r²SCAN run on orthorhombic O₂Zr (Pbca, No. 61) finished: ΔEf = -3.74 eV atom⁻¹; vs experimental value: O2Zr (phase not stated): formation enthalpy = -1090 kJ/mol (298 K)
HSE06 run on PbTaO3 (Pm-3m) (remark: doubtful: it includes the strain energy of another functional's geometry) finished: ΔEf = -2.04 eV atom⁻¹
SevenNet-l3i5 (machine-learned potential) run on tetragonal ClO₄Sb₂Y (P4/mmm, No. 123) finished: ΔEf = -2.02 eV atom⁻¹
r²SCAN+rVV10 run on trigonal HfS₈Se₂Sn₄ (P3m1, No. 156) finished: ΔEf = -0.79 eV atom⁻¹
MS-PBEl run on monoclinic CoGe₄Nb₄Pt₃ (Pm, No. 6) (remark: doubtful: it includes the strain energy of another functional's geometry) finished: ΔEf = -0.62 eV atom⁻¹
r²SCAN run on tetragonal CoCuTi₆ (I4/mmm, No. 139) finished: ΔEf = -0.09 eV atom⁻¹
LDA run on tetragonal Au₂MgS₄Si (I4̄2m, No. 121) finished: ΔEf = -0.60 eV atom⁻¹
r²SCAN+D3(BJ)-ATM run on monoclinic H₈NO₂PSi₂ (P2₁/c, No. 14) finished: ΔEf = -0.52 eV atom⁻¹
rSCAN run on trigonal GaIn₅P₆ (P3m1, No. 156) (remark: doubtful: it includes the strain energy of another functional's geometry) finished: ΔEf = -0.38 eV atom⁻¹
PET-MAD-S 1.6 (machine-learned potential) run on Zn2Pd6B (Fm-3m) finished: ΔEf = -0.43 eV atom⁻¹
N12 run on monoclinic KRbTe₅ (Cm, No. 8) finished: ΔEf = -0.47 eV atom⁻¹
PBEsol run on tetragonal TlY₂Zn₂ (P4/mbm, No. 127) finished: ΔEf = -0.40 eV atom⁻¹